First-principles data

SiC in P63mc, triple Shockley stacking fault (5,3) on (0001), 4H polytype, Zhdanov numbers counted towards the Si face by PBEsol on r2SCAN geometries → electron potential-energy step across the fault, towards the cation face -0.249 eV